Computed values

Formula, Symmetry, System, Theory, Remark, Surface energy σ [J/m²]
SrBiO2Br(010), "P21/m, No. 11", 10.6 Å thin film, DFT (r2SCAN), -, 0.53
HfAu2Al(10-10), "P63/mmc, No. 194", 7.6 Å thin film, BEEF-vdW, doubtful: it includes the strain energy of another functional's geometry, 1.53
YTi2Ir2, I4/mmm, "(100) surface, 8.4 Å film", DFT (LDA), doubtful: it includes the strain energy of another functional's geometry, 2.00
ordered Mg0.4Cd0.6Te(100), "C2, No. 5", 20.4 Å thin film, DFT (r2SCAN), -, 0.58
CaIr2GaSi(100), "P4/nmm, No. 129", 4.1 Å thin film, hybrid DFT (HSE06), doubtful: it includes the strain energy of another functional's geometry, 1.58
CoNiCu2(11-20), "R-3m, No. 166", 3.7 Å thin film, MACE-MPA-0 (machine-learned potential), -, 1.96
Sc2ZrN3, Immm, "(001) surface, 14.3 Å film", MS-B86bl, doubtful: it includes the strain energy of another functional's geometry, 2.58
Ta5Co(100), "C2/m, No. 12", 4.8 Å thin film, HSE12s, doubtful: it includes the strain energy of another functional's geometry, 2.46